When Na on Ge's site in diamond-cubic Ge in Fd-3m (charge -3, Na relaxed off the site, like an interstitial beside a vacancy) is calculated with PBEsol (remark: from a small supercell, whose images affect the defect strongly; the host's gap nearly or wholly closes in this functional; rough, as an atom is too loosely held to be harmonic; sensitive to a small gap between the defect's levels), the Na–Ge bond-stretching force constant (closest Ge atom among the neighbours of Na and of its original site) is 2.4 eV/Å², the Na–Ge stretching force constant for the 2nd nearest Ge atom among the neighbors of Na and of its initial site is 2.7 eV/Å², the Na–Ge stretching force constant for the 3rd to 4th nearest Ge among the neighbors of Na and of its initial site is 2.1 eV/Å², the Na–Ge bond-stretching force constant (5th to 6th closest Ge atoms among the neighbours of Na and of its original site) is 0.7 eV/Å² and the stretching constant k(Na–Ge) for the 7th nearest Ge among atoms neighboring Na or its starting site is 0.6 eV/Å².